Simulation summary

Task: estimate the MACE-MPA-0 (machine-learned potential) result for neutral V_{N} (site 4 of 6) in monoclinic In2AlN3 in Cm (24-atom cell, μi = μi(pure element)).
Answer: defect formation enthalpy ΔHf 0.7 eV

Q: What does rev-vdW-DF2 give for neutral V_{Ge} (site 2 of 2) in trigonal ScGe2SbTe5 in P3m1 (36-atom cell, μi = μi(pure element))?
A: The defect formation enthalpy ΔHf is 0.6 eV.